Simulation summary

Ga2PSb (space group R3m) | PBE | density of states within about 0.4 eV of the Fermi level: 0.060 states/eV per atom
Ge₃Si₃C₂ (space group P3m1, #156), neutral Si on the C site (SiC) (next to 3 Ge and 1 Si), 32-atom supercell | PBEsol | density of states within about 0.4 eV of the Fermi level: 0.144 states/eV per atom
Ni₂Al₅ (space group R3̄m, #166), Ge on the Al site (GeAl) (site 2 of 3), 1 out of 20 | PBE | density of states within about 0.4 eV of the Fermi level: 0.391 states/eV per atom
SrCo₂As₂ (space group I4/mmm, #139) | r2SCAN | density of states within about 0.4 eV of the Fermi level: 0.591 states/eV per atom | spin polarisation near the Fermi level: 18.90 % | largest spin moment on one atom: 0.652 μB
HfNbCN (space group R3m) | rev-vdW-DF2 | density of states within about 0.4 eV of the Fermi level: 0.323 states/eV per atom
ReMo₃S₃Se₂Te₃ (space group Cm, #8) | PBE | density of states within about 0.4 eV of the Fermi level: 0.225 states/eV per atom
TaMoSSe₃ (space group P3m1, #156), As on the S site (AsS), 1 out of 4 | PBE | density of states within about 0.4 eV of the Fermi level: 0.464 states/eV per atom
Y₂PtZn (space group P4/mmm, #123), Ga on the Zn site (GaZn), 25% Ga doping | r2SCAN+D3(BJ)-ATM+SOC | density of states within about 0.4 eV of the Fermi level: 0.533 states/eV per atom
Fe4Pt5Ni7 (space group Cmm2), Ir substituting for Pt (site 4 of 4), 20% Ir | WC | density of states within about 0.4 eV of the Fermi level: 1.003 states/eV per atom | spin polarisation near the Fermi level: -32.83 % | largest spin moment on one atom: 3.009 μB
SiSn (space group P3m1, #156), neutral missing Sn atom (VSn) (next to 4 Sn), 24-atom supercell | LDA | density of states within about 0.4 eV of the Fermi level: 0.306 states/eV per atom
WMoSi₄ (space group Fddd, #70) | vdW-DF-cx | density of states within about 0.4 eV of the Fermi level: 0.119 states/eV per atom
NbZrO₄ (space group P4̄m2, #115), In on the Nb site (InNb), doped at 1 in 4, biaxially strained by -2.4% in the (001) plane | PBE (remark: doubtful) | density of states within about 0.4 eV of the Fermi level: 0.290 states/eV per atom
Zr₂InC (space group P6₃/mmc, #194), (0001) biaxial strain ε∥ = -3%, ordered-cell indexing | PBEsol | density of states within about 0.4 eV of the Fermi level: 0.400 states/eV per atom
hexagonal pentatitanium trisilicide, neutral interstitial Ti (Tiᵢ), 32-atom supercell | PBEsol | density of states within about 0.4 eV of the Fermi level: 0.754 states/eV per atom
Pt₂ZnAg (space group P4/mmm, #123), Cd on the Ag site (CdAg), 1 out of 8 | WC | density of states within about 0.4 eV of the Fermi level: 0.418 states/eV per atom
MoW₂N₃ (space group R32, #155), Ta on the W site (TaW), 25% Ta doping | rSCAN | density of states within about 0.4 eV of the Fermi level: 0.491 states/eV per atom